DFT results

- amorphous In-Ga-Zn oxide (In:Ga:Zn = 2:2:1), O atom (bonded to 2 In and 2 Zn; 2.90 Å from the defect) at interstitial H (charge -1; as H on metal; nearest metals In at 1.7 Å, Ga at 2.5 Å, Ga at 2.6 Å, Zn at 3.2 Å and Ga at 3.3 Å): HSE06 on r²SCAN geometries (remark: such values missed their lab check; a learned potential made the glass; usually not the lowest form at this charge; includes a lasting rearrangement of the glass) C_Q(¹⁷O) 1.24 MHz
- a-SiO2 slab with 4.1 surface OH per nm², (cyclopentadienyl)tris(dimethylamido)hafnium adsorbed on a full inhibitor layer of methanesulfonic acid (bound by MeSO3H + OH* → CH3SO3* + H2O; 3.4 per nm²), less one molecule per cell,, 1.45 nm² supercell: transition-state theory on optB88-vdW//r²SCAN+rVV10 (remark: not checked against measurements; one patch of a glass that a learned potential made; the slab has a lower form; with estimated vibrations) Arrhenius E_des for intact molecular desorption at 250 °C 0.93 eV, base-10 logarithm of the rate constant for desorption of the intact molecule in s⁻¹ at 150 °C 8.0, base-10 logarithm of the rate constant for desorption of the intact molecule in s⁻¹ at 250 °C 10.1, base-10 logarithm of the rate constant for desorption of the intact molecule in s⁻¹ at 350 °C 11.6
- surface-fluorinated monoclinic ZrO2(-111) (F coverage: 18.0 atoms/nm²), reaction ZrCl3* + F* + SiCl4(g) → ZrCl4* + SiFCl3(g) at a top Zr atom (originally bonded to already come out onto the surface, 6.4 Å from its site, and has 6 F), surface: rebuilt, cell area: 1.33 nm²: r²SCAN+rVV10 (remark: not checked against measurements; a state may be metastable; the surface has many rebuilt forms, and lower ones may exist; the surface is metastable, as it has a lower form) energy of reaction for ligand uptake -0.04 eV
- C2H4* on Mo(321): r²SCAN+rVV10//rev-vdW-DF2 (remark: the same calculation in rev-vdW-DF2 missed its lab check) adsorption energy, with more negative values meaning stronger binding -2.09 eV, ΔE_form (ref. CH4(g) and H2(g)) 0.53 eV